- reaction RuH2(PF3)4(g) + Al(CH3)3(g) → RuAl(s) + 4 PF3(g) + 1/2 C2H6(g) + 2 CH4(g): ωB97M-V with measured sublimation enthalpies and rev-vdW-DF2's formation energy of the solid (remark: this method missed its lab check) reaction enthalpy at 298 K -0.65 eV